{"formula": "N2 on unpassivated, bare Ni(111)", "case": "molecular adsorbate, areal density 1.20 nm⁻²", "xc": "vdW-DF2", "shortest bond from adsorbate N to surface Ni [Å]": 1.88}